Relaxed structures from a DFT study of an O vacancy near the interface of amorphous Al2O3 on ZnO(11-20)

They can include metastable forms and reference structures, such as a clean host or a free molecule. Learned potentials proposed many of the starting structures, and made any amorphous part.

A periodic cell (Al100O277Zn128), relaxed in HSE06:
505
Lattice="11.2082 10.4233 0 -11.2082 10.4233 0 0 0 24.4161" pbc="T T T"
Zn -3.686 13.136 0.243
Zn 7.532 13.132 0.25
O -7.263 7.174 0.497
O 3.94 7.173 0.497
O -1.554 1.747 0.581
Zn 3.835 5.167 0.601
O 7.551 10.048 0.579
O -3.654 10.054 0.573
Zn -1.659 10.217 0.573
Zn 9.545 10.21 0.578
O -1.533 12.174 0.572
Zn 3.836 15.592 0.601
O -3.653 4.609 0.716
O 1.86 4.642 0.741
O -3.655 15.03 0.721
O 1.864 15.065 0.737
Zn 1.852 2.632 0.775
O -1.738 7.3 0.814
Zn -3.582 7.935 0.797
Zn 1.994 7.931 0.765
Zn 7.626 7.927 0.797
O -9.209 9.824 0.813
O 1.999 9.829 0.811
O -7.433 12.516 0.825
O 3.777 12.518 0.825
Zn 1.855 13.059 0.772
O -1.738 17.714 0.822
Zn 1.991 18.35 0.759
Zn -1.898 5.262 0.908
Zn -7.464 10.505 0.907
Zn 3.744 10.508 0.91
Zn -1.898 15.678 0.905
Zn -6.381 7.821 2.248
Zn 4.827 7.82 2.248
O -4.495 12.513 2.199
O 6.713 12.513 2.202
Zn -0.863 12.96 2.25
Zn -0.867 2.536 2.252
O 4.723 4.66 2.28
Zn -4.57 5.213 2.26
O -4.524 7.217 2.343
O 6.682 7.215 2.346
O -6.34 9.812 2.324
O -0.828 9.789 2.33
O 4.866 9.811 2.327
O 10.38 9.786 2.333
Zn -10.177 10.417 2.35
Zn -4.484 10.559 2.287
Zn 6.723 10.559 2.29
O 4.726 15.085 2.279
Zn -4.572 15.635 2.262
O 1.036 1.987 2.384
O -0.807 4.539 2.357
O 1.121 7.196 2.422
Zn -0.735 7.832 2.412
Zn 1.031 10.421 2.35
O 1.041 12.412 2.38
Zn -6.337 13.114 2.381
Zn 4.872 13.115 2.383
O -0.805 14.961 2.356
O 1.122 17.618 2.42
Zn -0.735 18.251 2.417
Zn 1.03 5.24 2.461
Zn 1.033 15.664 2.457
O -1.733 1.977 3.93
O -3.624 4.608 3.925
O -7.296 7.221 3.901
O 3.911 7.22 3.902
O -3.597 9.806 3.891
O 7.609 9.805 3.894
O -7.305 12.406 3.944
O -1.73 12.4 3.927
O 3.905 12.406 3.945
Zn -3.595 13.055 3.856
Zn 7.612 13.056 3.86
O -3.623 15.03 3.924
Zn 2.023 2.585 3.981
O 2.018 4.569 4
Zn -1.748 5.182 3.989
Zn 3.87 5.24 3.951
O -1.717 7.167 3.988
Zn -3.586 7.818 3.96
Zn 2.043 7.849 4.018
Zn 7.622 7.817 3.961
O -9.182 9.82 3.982
O 2.025 9.821 3.983
Zn -7.304 10.418 3.952
Zn -1.728 10.42 3.956
Zn 3.903 10.418 3.954
Zn 9.478 10.419 3.955
Zn 2.025 13.01 3.981
O 2.02 14.993 3.998
Zn -1.747 15.604 3.987
Zn 3.872 15.664 3.951
O -1.718 17.589 3.993
Zn 2.044 18.271 4.016
Zn -0.779 2.575 5.55
Zn -4.493 10.411 5.541
Zn 6.711 10.412 5.541
O -4.493 12.394 5.517
O 6.714 12.395 5.52
Zn -0.777 12.998 5.548
O 1.096 1.964 5.606
O -0.779 4.557 5.587
O 4.815 4.581 5.556
Zn -4.517 5.202 5.556
Zn 1.086 5.188 5.626
O -4.502 7.184 5.59
O 1.106 7.171 5.621
O 6.704 7.183 5.591
Zn -6.368 7.806 5.551
Zn -0.77 7.792 5.596
Zn 4.838 7.805 5.552
O -6.364 9.783 5.555
O -0.781 9.775 5.574
O 4.841 9.783 5.558
O 10.427 9.773 5.572
Zn -10.121 10.406 5.598
Zn 1.087 10.408 5.602
O 1.098 12.388 5.605
Zn -6.362 13.02 5.563
Zn 4.845 13.021 5.565
O -0.777 14.98 5.585
O 4.816 15.005 5.556
Zn -4.518 15.625 5.553
Zn 1.089 15.611 5.624
O 1.105 17.594 5.619
Zn -0.771 18.212 5.601
Zn -3.546 12.982 7.143
Zn 7.658 12.984 7.147
O -3.566 14.965 7.149
O -1.68 1.932 7.192
Zn 2.048 2.569 7.222
O -3.567 4.543 7.154
O 2.034 4.55 7.23
Zn -1.695 5.158 7.228
Zn 3.899 5.18 7.194
O -1.689 7.141 7.216
O -7.29 7.162 7.18
O 3.917 7.161 7.183
Zn -3.556 7.78 7.211
Zn 2.044 7.782 7.242
Zn 7.651 7.78 7.21
O -9.167 9.762 7.199
O -3.554 9.757 7.152
O 2.037 9.762 7.206
O 7.649 9.757 7.152
Zn -7.297 10.392 7.173
Zn -1.685 10.372 7.229
Zn 3.906 10.392 7.176
Zn 9.518 10.372 7.22
O -7.286 12.375 7.18
O -1.675 12.355 7.191
O 3.922 12.375 7.182
Zn 2.048 12.992 7.224
O 2.036 14.973 7.229
Zn -1.693 15.579 7.225
Zn 3.901 15.604 7.197
O -1.691 17.564 7.225
Zn 2.045 18.204 7.239
Zn -0.732 2.526 8.811
O -0.753 4.506 8.838
O 4.842 4.542 8.811
Zn -4.494 5.159 8.769
Zn -0.736 7.749 8.823
Zn -6.341 7.771 8.799
Zn 4.863 7.771 8.801
O -6.339 9.747 8.766
O 4.859 9.746 8.773
O 10.46 9.726 8.837
Zn -10.095 10.376 8.825
Zn -4.463 10.353 8.796
Zn 1.11 10.376 8.835
Zn 6.733 10.356 8.791
O -4.449 12.338 8.783
O 6.753 12.34 8.787
Zn -0.73 12.944 8.814
Zn -6.313 12.982 8.782
Zn 4.887 12.983 8.787
O -0.752 14.928 8.834
O 4.842 14.965 8.814
Zn -4.494 15.579 8.76
Zn -0.736 18.168 8.833
O 1.15 1.937 8.868
Zn 1.113 5.136 8.872
O -4.471 7.138 8.855
O 1.136 7.122 8.877
O 6.735 7.137 8.856
O -0.75 9.727 8.851
O 1.154 12.359 8.87
Zn 1.117 15.556 8.874
O 1.134 17.544 8.87
O -3.547 4.492 10.339
O -3.544 14.912 10.325
O -1.625 1.845 10.447
Zn 3.916 5.135 10.443
O -7.24 7.117 10.426
O -1.648 7.068 10.428
O 3.965 7.117 10.432
O -9.139 9.712 10.391
O -3.51 9.683 10.372
O 2.051 9.71 10.411
O 7.696 9.684 10.364
Zn -7.286 10.374 10.37
Zn 3.905 10.372 10.377
O -1.614 12.254 10.445
O -7.21 12.361 10.408
O 3.992 12.357 10.411
Zn -3.476 12.928 10.38
Zn 7.718 12.936 10.385
Zn 3.916 15.559 10.447
Zn 2.126 2.539 10.484
O 2.044 4.532 10.496
Zn -1.67 5.073 10.496
Zn -3.515 7.715 10.475
Zn 2.093 7.746 10.473
Zn 7.701 7.718 10.463
Zn 9.57 10.274 10.521
Zn 2.118 12.961 10.496
O 2.044 14.953 10.499
Zn -1.668 15.494 10.489
O -1.643 17.496 10.459
Zn 2.101 18.167 10.46
Zn -1.632 10.257 10.556
O -6.273 9.727 11.93
O 4.933 9.723 11.929
Zn -0.565 2.359 12.015
Zn -4.407 5.074 12.023
Zn -0.569 12.787 12.024
Zn -4.415 15.49 12.002
O 1.317 1.787 12.145
O -0.683 4.334 12.081
Zn -0.744 7.608 12.088
Zn -6.336 7.731 12.075
Zn 4.881 7.73 12.072
Zn -9.967 10.238 12.132
Zn -4.386 10.23 12.078
Zn 6.819 10.225 12.066
O -4.402 12.266 12.054
O 6.794 12.251 12.058
Zn -6.314 12.912 12.088
Zn 4.88 12.918 12.09
O -0.691 14.768 12.07
O -6.317 14.939 12.101
O 4.894 14.938 12.102
Zn -0.728 18.068 12.098
Zn 1.156 5.085 12.227
O -4.475 7.059 12.245
O 1.224 7.149 12.242
O 6.753 7.056 12.246
O -0.681 9.59 12.213
Zn 1.206 10.234 12.157
O 1.314 12.204 12.155
Zn 1.152 15.511 12.232
O 1.228 17.576 12.215
O -0.661 20.06 12.167
O -3.194 4.103 13.134
O -3.184 14.565 13.121
O -1.986 6.493 13.203
O -3.13 9.246 13.186
O 8.109 9.245 13.173
O -8.532 9.392 13.217
O 2.675 9.398 13.22
O -1.93 16.962 13.328
O 2.463 4.162 13.398
O 3.757 6.777 13.411
O -1.9 11.948 13.417
O 9.297 11.911 13.444
O -7.476 12.013 13.383
O 3.734 12.015 13.397
Al 7.766 12.848 13.443
Al -3.432 12.883 13.442
O 2.467 14.584 13.399
O 3.745 17.198 13.408
Al -7.047 10.308 13.509
Al 4.163 10.309 13.511
Al -1.547 4.809 13.643
Al 3.996 5.021 13.615
Al -3.347 7.55 13.585
Al 7.853 7.559 13.586
Al 2.291 7.749 13.588
Al 3.997 15.444 13.617
Al 2.271 18.166 13.585
Al -1.526 15.226 13.653
Al 2.187 2.388 13.759
Al 9.637 9.924 13.842
Al 2.18 12.813 13.777
Al -1.62 9.936 13.907
O 0.208 5.535 14.347
O 0.204 15.965 14.312
O 0.571 2.852 14.357
O 0.563 13.298 14.355
O -5.668 9.986 14.468
O 5.55 9.957 14.455
O -0.126 0.234 14.625
O -0.116 10.681 14.615
Al -0.812 1.936 14.846
O -1.275 8.329 14.835
O -4.412 12.435 14.824
Al -0.815 12.366 14.849
O 4.924 14.599 14.847
O 6.844 12.37 14.858
O -6.295 14.619 14.855
Al -0.254 17.561 14.949
O 1.277 18.526 15.041
O -1.686 3.691 15.068
O 1.352 8.113 15.088
O -1.714 14.102 15.063
Al -0.069 7.059 15.151
Al 1.28 4.335 15.29
O -3.687 7.309 15.332
O 7.537 7.423 15.339
Al 1.275 14.799 15.273
Al 6.806 10.631 15.396
Al -4.421 10.705 15.39
O -2.658 10.389 15.516
O 8.581 10.179 15.565
O 2.747 5.536 15.685
Al -10.232 9.813 15.708
Al 0.979 9.849 15.713
O -8.809 10.768 15.738
O 2.41 10.79 15.73
O 2.769 15.964 15.676
O 2.506 2.971 15.773
O 2.495 13.412 15.784
Al -5.058 13.656 15.948
Al 6.154 13.613 15.954
O -4.355 15.309 16.245
Al -2.192 18.489 16.183
Al 3.775 4.132 16.257
O -4.353 4.838 16.253
O -6.228 7.695 16.332
O 4.987 7.691 16.345
Al -2.237 7.801 16.275
Al 3.782 14.557 16.25
Al -4.898 6.514 16.427
Al 6.37 6.575 16.424
O -0.945 17.204 16.546
O -1.131 1.812 16.592
O -0.915 6.648 16.637
O -1.073 12.255 16.61
Al -1.25 3.579 16.774
Al -1.26 14.014 16.766
O 0.313 14.849 16.813
O 0.35 4.36 16.859
Al -8.057 11.914 16.858
Al 3.149 11.927 16.862
O -6.565 13.088 16.924
O 4.643 13.085 16.921
Al 3.45 6.717 16.982
Al 3.44 17.153 16.969
O -4.874 10.506 17.072
O 6.344 10.479 17.077
Al -1.76 10.621 17.081
Al 9.451 10.625 17.136
O -0.129 9.735 17.207
O -0.138 20.162 17.207
O -3.947 13.193 17.349
O 7.252 13.161 17.368
O 4.499 5.33 17.487
O 4.538 15.777 17.466
Al -6.19 9.117 17.617
Al 5.015 9.109 17.636
O 1.726 6.797 17.714
O -2.51 8.787 17.682
O 8.72 8.803 17.748
O 1.727 17.24 17.697
O -7.278 10.482 17.844
O 3.933 10.483 17.848
Al -3.801 4.562 17.915
Al -3.812 15.026 17.916
Al 0.149 16.376 17.899
Al 0.178 5.901 17.973
O -4.012 6.567 18.001
O -4.056 16.993 18.042
O -2.034 4.419 18.137
O -2.039 14.875 18.125
Al -4.187 11.701 18.219
Al 7.006 11.678 18.24
O -7.348 7.89 18.395
O 3.856 7.887 18.401
O -9.062 12.025 18.445
O 2.153 12.036 18.448
O -2.537 11.17 18.61
O 8.661 11.18 18.643
O 2.756 4.143 18.917
Al -3.631 8.077 18.864
Al 7.579 8.07 18.883
Al -0.118 9.039 18.857
O 2.775 14.585 18.89
Al -0.13 19.454 18.854
Al 4.482 4.476 19.048
Al 4.497 14.921 19.038
Al 1.312 3.045 19.131
O -0.52 7.314 19.119
Al 2.336 7.648 19.132
O -5.077 9.087 19.131
O 6.13 9.091 19.148
Al 1.316 13.494 19.115
O -0.525 17.731 19.101
Al 2.335 18.074 19.121
Al -8.386 10.554 19.182
Al 2.825 10.562 19.186
O -4.968 14.587 19.233
O 6.249 14.591 19.237
O -9.594 9.244 19.286
O 1.622 9.246 19.292
O 0.367 15.187 19.335
O -0.355 2.383 19.364
O 0.362 4.746 19.388
O -0.345 12.823 19.361
Al -1.254 3.949 19.731
Al -1.243 14.392 19.707
O -4.92 11.896 19.909
O 6.276 11.896 19.924
Al -1.529 11.704 20.073
Al 9.677 11.692 20.102
O -0.827 9.964 20.189
O 10.379 9.954 20.193
O -2.57 2.783 20.319
O -2.567 13.217 20.289
Al -5.487 10.253 20.423
Al 5.717 10.251 20.441
O 2.17 6.641 20.48
O -3.06 7.727 20.486
O 8.153 7.721 20.504
Al -4.24 13.558 20.503
Al 6.964 13.555 20.515
O 2.17 17.074 20.475
Al -1.413 6.96 20.63
O -7.292 10.303 20.637
O 3.913 10.307 20.644
Al -1.402 17.382 20.62
Al 2.326 4.805 20.687
Al 2.336 15.246 20.672
O 4.185 4.729 20.794
O 4.193 15.168 20.783
O 1.732 3.051 20.904
O -1.745 5.235 20.888
O 1.746 13.496 20.886
O -1.727 15.659 20.89
O -4.334 4.373 21.803
O -0.183 7.622 21.759
O 6.637 9.648 21.826
O -4.574 9.65 21.815
O -4.33 14.799 21.794
O -0.181 18.06 21.752
Al -0.336 9.957 21.947
O -1.073 1.174 21.972
O -9.826 10.575 22.019
O 1.381 10.596 22.016
O -1.072 11.619 21.96
Al -0.333 20.351 21.951
Al 5.289 5.076 22.1
O -5.748 6.838 22.137
O 5.456 6.835 22.139
Al 1.6 7.109 22.127
Al -4.11 7.783 22.096
Al 7.098 7.777 22.106
Al 5.289 15.503 22.1
Al 1.603 17.534 22.126
Al 1.64 1.951 22.212
Al 1.646 12.399 22.198
Al -8.064 10.111 22.315
Al 3.137 10.118 22.32
O 1.836 5.293 22.374
O 1.842 15.72 22.364
Al -2.559 4.944 22.483
O -8.268 8.276 22.515
O 2.933 8.281 22.515
Al -2.559 15.367 22.476
O -7.906 11.992 22.704
O 3.302 12.003 22.703
O -2.736 6.787 22.769
O -2.742 17.201 22.785
O -2.409 3.316 23.108
O -2.418 13.741 23.106
Al -1.088 2.268 23.371
Al -6.628 7.925 23.388
Al 4.574 7.926 23.388
O -1.047 9.235 23.416
Al -1.086 12.705 23.362
O -1.049 19.646 23.427
O 0.675 2.714 23.514
Al -0.989 7.375 23.528
O 0.679 13.171 23.497
O -6.575 14.587 23.494
O 4.63 14.59 23.491
Al -0.99 17.788 23.535
O -0.896 5.337 23.581
O -6.691 9.81 23.555
O 4.513 9.812 23.556
Al -4.849 10.161 23.583
Al 6.358 10.159 23.591
O -5.087 11.994 23.62
O 6.123 11.993 23.625
O -0.894 15.756 23.578
Al -6.656 12.812 23.655
Al 4.556 12.816 23.656
Al 0.85 5.147 23.78
O 6.383 8.249 23.789
O -4.818 8.253 23.782
Al 0.854 15.552 23.766
O 0.874 7.022 23.902
O 0.874 17.437 23.896
